DFT results

Re₇B₃ [#186], r2SCAN-relaxed structure by r2SCAN with spin–orbit coupling + Boltzmann transport with a constant mean free path (remark: not checked against measurements) -> orbital contribution to the transverse MR ratio (3-axis avg., B·λ = 100 T·nm) 2.3 %, orbital contribution to the transverse MR ratio (3-axis avg., B·λ = 1000 T·nm) 48 %, longitudinal orbital magnetoresistance Δρ/ρ at Bℓ = 100 T nm, averaged over three axes 0.79 %, longitudinal orbital magnetoresistance Δρ/ρ at Bℓ = 1000 T nm, averaged over three axes 14 %
gas-phase dissociation FeCp(SiH3)(CO)2 → FeCp(CO)2 + SiH3 by B2GP-PLYP-D3(BJ)//ωB97X-D3(BJ) (remark: not checked against measurements; the double hybrid and the other functionals disagree; spin-contaminated) -> bond dissociation energy D_0 3.43 eV
bare W(110), reaction [C5H7O2]* + Mo(cht)(CO)3 → [C5H7O2]Mo(cht)(CO)2* + CO (Mo(cht)(CO)3 = tricarbonyl(cycloheptatriene)molybdenum) at a full inhibitor layer of acetylacetone (enol) (bound by Hacac → C5H7O2* + ½ H2; 2.7 per nm²), 1.48 nm² cell by r2SCAN+rVV10 (remark: not checked against measurements) -> overall reaction energy, separated reactants to separated products 2.20 eV
pair of neutral Rh and Hg atoms in vacuum, lowest-lying state found, central collision (b = 0), energy in the centre-of-mass frame by scalar-relativistic r2SCAN (remark: not checked against measurements) -> distance of closest approach at 1 eV 2.136 angstrom, distance of closest approach at 3 eV 1.994 angstrom, distance of closest approach at 10 eV 1.766 angstrom, distance of closest approach at 30 eV 1.524 angstrom, distance of closest approach at 100 eV 1.242 angstrom, distance of closest approach at 300 eV 0.989 angstrom
amorphous InGaO_x (In/Ga = 1/1), O atom (bonded to 2 In and 1 Ga; 3.52 Å from the defect) at an O vacancy (charge 0; the missing O was bonded to 4 In; nearest metals In at 1.7 Å, In at 2.1 Å, In at 2.5 Å, In at 2.6 Å and Ga at 3.8 Å) by r2SCAN (remark: such values missed their lab check; a learned potential made the glass; includes a lasting rearrangement of the glass) -> ¹⁷O quadrupole coupling constant (C_Q) 5.76 MHz, EFG asymmetry parameter η 0.32
methylated a-SiO₂ (SiOCH model) with 2.8 Si-CH₃ and 1.4 OH per nm², reaction OH* + PhSH → SPh* + H2O (PhSH = benzenethiol), 10 Pa gas pressure, 1.45 nm² cell by transition-state theory on rev-vdW-DF2//r2SCAN+rVV10 (remark: this method missed its lab check on sticking probabilities; one patch of a glass that a learned potential made; the slab may have a lower form) -> E_a(from adsorbed state, 250 °C) in the Arrhenius rate law 1.70 eV, log10 k_fwd (k_fwd in s⁻¹, adsorbed reactant) at 250 °C -4.6, log10 of the back-reaction rate constant in s⁻¹ at 250 °C 4.1, log10 of the reaction probability at 250 °C -15.2
amorphous HfO2 with 6.7 OH per nm², reaction Hf(NMe2)4 → HfC8H24N4(H)* (in which the surface's O-H bond parts, with what it took from the surface in brackets; Hf(NMe2)4 = tetrakis(dimethylamido)hafnium) at a full inhibitor layer of benzenethiol (bound by PhSH + OH* → C6H5S* + H2O; 4.2 per nm²), 1.19 nm² cell, gas at 10 Pa by transition-state theory on HSE06-D3(BJ)//r2SCAN+rVV10 (remark: not checked against measurements; a product has no bond to the surface, and might desorb; an unconfirmed saddle; one patch of a glass that a learned potential made; other bonds change too; with estimated vibrations) -> log10 of the back-reaction rate constant in s⁻¹ at 250 °C -1.0
amorphous indium gallium zinc oxide with an atomic ratio of In:Ga:Zn = 4:2:3, O atom (bonded to 1 In, 2 Ga and 1 Zn at 1.84 to 2.36 Å), quenched sample no. 1, free of defects by LAK on r2SCAN geometries (remark: such values missed their lab check; a learned potential made the glass; the sign means little, as η is near 1) -> ¹⁷O quadrupole coupling constant (C_Q) 3.30 MHz
RhAl(110) slab with Al/Rh termination and an AlF adsorbate layer, lateral cell area: 1.01 nm² by rev-vdW-DF2 (remark: not checked against measurements; the surface itself rearranges; at best metastable in rev-vdW-DF2) -> adsorption energy per adsorbate averaged over the adlayer, 13.8 per square nanometre, negative if bound -2.12 eV
gaseous Hf(MeCp)(NMe2), name: (dimethylamido)(methylcyclopentadienyl)hafnium by ωB97M-V//ωB97X-D3(BJ) (remark: a ground state's spin is unsure; spin-contaminated) -> energy change of the cation on relaxation from the neutral geometry (with rearrangement) -0.59 eV, ΔE_relax (anion, neutral geometry → anion geometry) -0.02 eV
amorphous Ga-Zn oxide (Ga:Zn = 1:1), O atom (bonded to 1 Ga and 3 Zn; 3.24 Å from the defect) at an O vacancy (charge 0; the missing O was bonded to 2 Ga and 1 Zn; nearest metals Ga at 1.4 Å, Zn at 1.8 Å, Ga at 2.1 Å, Ga at 3.3 Å and Zn at 3.3 Å) by LAK on r2SCAN geometries (remark: such values missed their lab check; a learned potential made the glass) -> ¹⁷O quadrupole coupling constant (C_Q) -3.29 MHz
Cu(110) surface carrying 5.6 adsorbed fluorine atoms per nm², with no termination before adsorption, reaction HF(g) → F(surface) + 1/2 H2(g), A = 0.72 nm² per surface cell by RPBE//r2SCAN+rVV10 (remark: r2SCAN+rVV10 missed its lab check) -> mean differential reaction energy over the range from zero to this coverage -0.13 eV
polar o-HfO₂ with 3.12% of the cations replaced by Be and 1.56% of the O sites left vacant as compensation, biaxially strained (+2%) (001) film, one Hf₃₁BeO₆₃ special quasi-random supercell, monodomain state, direction 1 the long axis and direction 3 the polar axis, with P measured from fluorite by PBEsol (remark: not checked against measurements) -> out-of-plane d33,f of a substrate-clamped film -7.58 pm/V
amorphous InGaZnO₄ with a low mass density of 5.53 g cm⁻³, O atom (bonded to 2 In and 1 Ga at 1.88 to 2.22 Å), quenched sample no. 2, free of defects by r2SCAN with semicore states (remark: such values missed their lab check; a learned potential made the glass) -> ¹⁷O quadrupole coupling constant (C_Q) -3.72 MHz
InP, hydrogen interstitial defect, charge +1, atom: P with 1 H at 1.42 Å and 3 In at 2.58 Å, 1.4 Å from the defect by r2SCAN -> ground-state Bader charge of P -0.10 e, Bader charge difference Δq of P (defective minus pristine crystal) 0.72 e
Sn_In-H complex near the a-Al₂O₃/a-In₃GaZn₂O₈ interface, at a depth of 0.0 Å in amorphous Al₂O₃ from interface 1 by TASK (remark: one site in one model; shallow levels aren't counted) -> only stable charge state within the gap of amorphous In₃GaZn₂O₈ 2 e
wz-ZnO:Li,B with 25% Li and 25% B as percentages of all cation sites, stress-free, Zn₂₄Li₁₂B₁₂O₄₈ SQS supercell, one configuration, monodomain by r2SCAN (remark: not checked against measurements) -> C11 151 GPa, C12 72 GPa, C13 60 GPa, C33 120 GPa, C44 41 GPa
wurtzite GaN with B on 4.17% of the cation sites, stress-free, one quasi-random Ga46B2N48 cell by r2SCAN+rVV10 -> volume per cation site 22.07 Å³, c/a lattice parameter ratio 1.629, average internal parameter u 0.3766
aqueous wet-etch step in which HF breaks the Ge-H bond of GeH(GeH₃)₂-H (a cluster model for germanium), direct mechanism with no adduct intermediate, 6 additional explicit waters, etchant concentration 1 mol/L by ωB97M-V/SMD//B3LYP-D4 (remark: this method missed its lab check) -> ΔG of the reactant complex vs. separated reactants (25 °C) 29.1 kJ/mol, transition-state Gibbs energy with respect to the separated reactants at 25 °C (Ge-F bond forming, Ge-H bond breaking, hydrogen transfer) 136.9 kJ/mol, ΔG of the product complex vs. separated reactants (25 °C) 21.0 kJ/mol
one Co atom on free-standing monolayer 1H-WSe2 with two Se vacancies, one in each face and as close as they can be by RPBE on r2SCAN+rVV10 geometries (remark: the same calculation in r2SCAN+rVV10 missed its lab check) -> E_sheet + E_free atom − E_sheet+atom at the most stable site 2.81 eV, saddle-point energy for permeation relative to the free atom -1.13 eV, most favourable site energy, adatom on the perfect sheet taken as zero -1.51 eV, energy of the penetration transition state referenced to the adatom on the pristine sheet 0.17 eV
one Cu atom on free-standing graphene with a trivacancy by RPBE on r2SCAN+rVV10 geometries (remark: the same calculation in r2SCAN+rVV10 missed its lab check) -> E_sheet + E_free atom − E_sheet+atom at the most stable site 4.04 eV, most favourable site energy, adatom on the perfect sheet taken as zero -4.15 eV
rutile cell of 8 TiO₂ formula units with 1 Ti replaced with Mg and 2 H inserted interstitially, minimum-energy arrangement among those tried, cell and ions relaxed to zero stress, Cm, a ≤ b along the undistorted rutile axes, single-domain state, fixed cell, 0 K by r2SCAN+rVV10 with PBEsol's Born charges and ε∞ (remark: this method missed its lab check; undoped rutile TiO2 comes out much too soft) -> effective dielectric constant along the c axis over a ±1 MV/cm field range 88.8, c-axis induced polarization at E = 1 MV/cm 7.77 μC/cm2, energy storage density at 1 MV/cm along c 3.85 J/cm³
pair of neutral S and Te atoms in vacuum, lowest-lying state found, central collision (b = 0), energy in the centre-of-mass frame by scalar-relativistic PBE0 (remark: not checked against measurements; the basis may hold a barely bound electron too tightly) -> distance of closest approach at 3000 eV 0.3896 angstrom
an isolated pair of neutral P and Ru atoms, lowest electronic state found, classical scattering by the repulsive part of the potential, P striking Ru at rest, by laboratory energy by scalar-relativistic r2SCAN (remark: not checked against measurements) -> nuclear stopping cross section per target atom at a projectile energy of 131 eV 170 eV Å², nuclear stopping cross section per target atom at a projectile energy of 392 eV 322 eV Å², nuclear stopping cross section per target atom at a projectile energy of 1306 eV 545 eV Å², nuclear stopping cross section per target atom at a projectile energy of 3919 eV 789 eV Å²
alpha-Ti [P63/mmc], Au on Ti's site next to a vacancy of Ti, in the lowest form on its migration path by RPBE (remark: a rival form or path lies close; the same calculation in PBEsol missed its lab check) -> P_min, lowest principal value of the elastic dipole tensor P_ij (P > 0 for expansion) -6.7 eV, middle principal value of the elastic dipole tensor P_ij (positive = expands the crystal) -5.5 eV, largest eigenvalue of the defect force-dipole tensor (positive when the defect expands the lattice) -3.6 eV
Mo [#229], argon on a lattice site by PBEsol + defect scattering theory -> specific residual resistivity (dilute limit) 7.46 μΩ cm per at.%
Co_Ru at the Σ3 (111)[11̄0] STGB in CsCl-type RuAl, Γ = 1/0.62 atoms/nm² by r2SCAN (remark: not checked against measurements; the fracture surfaces are metastable) -> ΔW_sep per solute atom (Rice-Wang), solute at the most stable site of either fracture surface, negative for embrittlement -0.79 eV, segregation-induced change in ideal work of fracture per unit area, solute at its most stable site on either fracture surface -0.21 J/m², FS segregation energy of the solute from a substitutional site in bulk RuAl, minimum-energy site on either fracture surface (negative = bound) -0.94 eV
amorphous Al2O3 with 7.2 OH per nm², reaction O-H* + MoO2Cl2 → O-MoO2Cl* + HCl at a full inhibitor layer of (diethylamino)trimethylsilane (bound by SiMe3(NEt2) + H* → SiC3H9* + C4H11N; 2.7 per nm²), less one molecule per cell,, 1.11 nm² cell, gas at 10 Pa by transition-state theory on HSE06-D3(BJ)//r2SCAN+rVV10 (remark: not checked against measurements; one patch of a glass that a learned potential made; the slab has a lower form; with estimated vibrations) -> E_a(from adsorbed state, 400 °C) in the Arrhenius rate law 1.09 eV, log10 k_fwd (k_fwd in s⁻¹, adsorbed reactant) at 400 °C 5.1, log10 of the back-reaction rate constant in s⁻¹ at 400 °C 7.8, E_a,des of the gaseous product at 400 °C (Arrhenius) 0.39 eV, log10 k_des (k_des in s⁻¹) for the gaseous product at 400 °C 12.7, log10 of the reaction probability at 400 °C -3.4
CO* adlayer on Sc–Si-terminated ScSi(010) (axis lengths c < a < b), lateral cell area: 1.16 nm² by optB88-vdW//rev-vdW-DF2 (remark: not checked against measurements) -> adsorption energy per adsorbate averaged over the adlayer, 0.9 per square nanometre, negative if bound -1.69 eV, adsorption energy per adsorbate averaged over the adlayer, 3.4 per square nanometre, negative if bound -1.71 eV, adsorption energy per adsorbate averaged over the adlayer, 4.3 per square nanometre, negative if bound -1.55 eV, adsorption energy per adsorbate averaged over the adlayer, 5.2 per square nanometre, negative if bound -1.46 eV, adsorption energy per adsorbate averaged over the adlayer, 6.9 per square nanometre, negative if bound -1.33 eV, adsorption energy per adsorbate averaged over the adlayer, 8.6 per square nanometre, negative if bound -1.20 eV
gaseous SiI(NMe2)3, name: tris(dimethylamino)iodosilane by binary-encounter-Bethe (BEB) theory on Hartree-Fock orbitals with an ωB97M-V threshold (remark: not checked against measurements) -> electron-impact total ionization cross section (TICS) at 70 eV 31.5 Å², electron-impact total ionization cross section (TICS) at 100 eV 30.3 Å², electron-impact total ionization cross section (TICS) at 200 eV 23.6 Å², electron-impact total ionization cross section (TICS) at 500 eV 13.7 Å², electron-impact total ionization cross section (TICS) at 1000 eV 8.25 Å²
amorphous indium gallium zinc oxide with an atomic ratio of In:Ga:Zn = 1:3:2, O atom (bonded to 1 In, 1 Ga and 1 Zn; 3.02 Å from the defect) at an O vacancy (charge 0; the missing O was bonded to 1 In, 1 Ga and 2 Zn; nearest metals Ga at 1.4 Å, Zn at 1.4 Å, In at 2.5 Å, Zn at 2.7 Å and Zn at 3.4 Å) by r2SCAN (remark: not checked against measurements; a learned potential made the glass; with the core hole its sign may differ) -> initial-state ΔBE(O 1s) vs. the O mean in the defect-free film -0.08 eV, initial-state ΔBE(O 1s) vs. the same atom without the defect 0.12 eV
(100)-oriented NiO with a clean surface, ligand transfer O* + Hhfac → O-H* + hfac*, which hands hfac to a top Ni atom (originally bonded to 5 O), A = 1.38 nm² per surface cell by r2SCAN+rVV10 -> zero-point vibrational energy correction to the adsorption energy before reaction -0.01 eV, zero-point energy correction to the reaction energy, from separated reactants to product -0.03 eV